crystal & symmetry & case & method & remark & work function [eV] \\
\hline
CoTi2Zn & P4/mmm & (110) facet, t_film = 8.5 Å & r2SCAN+rVV10 & - & 4.37 \\
Heusler InPd2Sc & Fm-3m & (110) facet, t_film = 9.2 Å & DFT-PBEsol & - & 4.07 \\
BaGa2Si2 & Cmcm & (100) surface, 4.3 Å film & DFT (LDA) & - & 3.51 \\
In2Rh & I4/mcm & (101) facet, t_film = 10.7 Å & v2-sregTM & - & 4.41 \\
PtBi2Se & R-3m & (11-20) surface, 5.9 Å film & r2SCAN+SOC & - & 4.62 \\
Cu2O3Zn & Pmmn & (100) facet, t_film = 5.9 Å & WC & - & 4.74 \\
SiTaZr & P4/nmm & (100) facet, t_film = 3.8 Å & optB88-vdW & - & 4.02 \\
IrNiO4 & - & (010) film, t_film ≈ 12 Å, surface ∥ parent {110}_tet, N replacing the outermost O & DFT (r2SCAN) & doubtful & 5.73 \\
Rh5Zn & - & (101) film, about 10 Å thick ({331} on the underlying cubic axes), with Pt for the outermost Rh & HSE12s & - & 4.89 \\
NO2Zr6 & Pnnm & (001) facet, t_film = 4.9 Å & DFT (r2SCAN) & - & 3.09 \\
Fe3B & Pnma & (010) surface, 13.0 Å film & DFT (r2SCAN) & doubtful & 3.65 \\
Fe2MnNi3 & C2/m & (100) facet, t_film = 11.1 Å & DFT (r2SCAN) & - & 4.11 \\